When Br1 F1 Sn1 in No. 12 (under an applied pressure of 2 GPa) is calculated with HSE06, the computed VBM–CBM gap is 2.81 eV.
When Nb2 Pt1 Ta2 in No. 8 (uniaxial strain ε = +3.6% along [010]) is calculated with LDA, the N(E) within ~0.2 eV of E<sub>F</sub> is 0.793 states/eV per atom, the strain energy per atom is 11.86 meV per atom and the uniaxial stress σ (positive in tension) is 5.853 GPa.